Simulation summary

HSE06 predicts that PbAgHo in P6₃mc (remark: 4f levels left out) has a computed VBM–CBM gap of 0.00 eV. r2SCAN+U+rVV10 predicts that Sn₂MnBr₆ in C2/m has a valence-band hole effective mass at an angle of 4° to the reciprocal axis a* of 1.2 m0, a hole eff. mass (b direction) of 2.1 m0 and a hole effective mass at 4° from the c axis of 3.9 m0.